DFT results

| Formula | Space group | Case | Functional | Remark | Result |
|---|---|---|---|---|---|
| monoclinic hafnium oxide | P21/c, monoclinic | C–Y defect pair (C_O–Y_Hf), charge 0, spin 1/2, on the O site with 3 Hf at a mean 2.08 Å, about C1 symmetry, nucleus: O with 3 Hf at 2.04 to 2.13 Å, 2.71 Å from the atom with the most spin | DD-PBE0 on HSE06 geometries | - | a_iso(¹⁷O) -9.29 MHz; anisotropic ¹⁷O hyperfine coupling constant b (A∥ = a + 2b) -4.33 MHz; ∫(ρ↑ − ρ↓) dV over the atom's Voronoi cell 0.033 electrons |
| theta-alumina | - | N–vacancy defect pair (N_O–V_O), charge 0, spin 1/2, on the O site with 3 Al at a mean 1.83 Å and the O site with 4 Al at a mean 1.93 Å, about Cs symmetry, nucleus: O with 3 Al at 1.75 to 1.88 Å, 1.75 Å from the atom with the most spin, mean of 2 alike | r²SCAN on HSE06 geometries | this charge is never the stable one; in a test radical the isotropic part was over 25% off the all-electron value | a_iso(¹⁷O) -34.4 MHz; anisotropic ¹⁷O hyperfine coupling constant b (A∥ = a + 2b) -6.56 MHz |